DFT results

Q: What does r²SCAN+rVV10//rev-vdW-DF2 give for the reaction CH3OH* → CH3O* + H* on Rh(211) precovered with 1.7 acac per nm² (1.78 nm² cell, acac: acetylacetonate) (remark: the same calculation in rev-vdW-DF2 missed its lab check on clean surfaces' barriers; the barrier may be too high, as the path starts above the reactants' lowest state; any barrier to entering the layer is left out; the slab's lower magnetic state isn't used)?
A: The apparent activation energy relative to the gas-phase reactant is -0.38 eV.

Q: What does r²SCAN+rVV10//rev-vdW-DF2 give for the reaction Ir(CH2CHCH2)3* → Ir(CH2CHCH2)2(CH2CCH2)* + H* on Ir(111) precovered with 3.7 NH per nm² (1.61 nm² cell) (remark: the same calculation in rev-vdW-DF2 missed its lab check on clean surfaces' barriers; counts from the reactant's rearranged layer; the top may be too high, as its layer is in a higher form than the reactant's; the search may have missed a lower arrangement of the layer; the barrier may be too low, as DFT didn't follow the whole path; any barrier to entering the layer is left out)?
A: The apparent activation energy relative to the gas-phase reactant is -0.84 eV.

Task: estimate the rev-vdW-DF2 result for HCHO* dissociation to HCO* and H* on the PhEt-covered Mo(110) surface (1.7 PhEt/nm²) (1.75 nm² cell, PhEt: ethylbenzene) (remark: this method missed its lab check on clean surfaces' barriers; the search may have missed a lower arrangement of the layer; any barrier to entering the layer is left out).
Answer: apparent activation energy relative to the gas-phase reactant -1.98 eV